Calculations on K6ZnSe4 (P63mc, no. 186) (+1.5% biaxial strain in the (0001) plane) with GGA-PBE yield a mean electron mass of 0.28 electron masses.
With mBJ, we obtain for InLiH2F2 (R3m, no. 160) a mean electron mass of 0.76 electron masses.
With r²SCAN+rVV10, we obtain for HfZrS4 (P3m1) a mean electron mass of 0.72 electron masses.
With r²SCAN+rVV10, we obtain for Sn2GeSiO8 (Pm) (+1% biaxial strain in the (001) plane) a mean electron mass of 0.23 electron masses.
Calculations on Ta3NbN4O4 (Cm, no. 8) (-1% biaxial strain in the (100) plane) with GLLB-SC yield a mean electron mass of 1.61 electron masses.
With LDA, we obtain for SrCaTi2O6 (P4mm, no. 99) (remark: doubtful) a mean electron mass of 0.57 electron masses.
With PBE+D3(BJ), we obtain for Sn2PtS5Se (P3m1, no. 156) (+0.5% uniaxial strain along [0001]) a mean electron mass of 0.38 electron masses.
Calculations on Al2Ga2P3As (Pm, no. 6) (-0.8% uniaxial strain along [100]) with GGA-PBEsol yield a mean electron mass of 0.30 electron masses.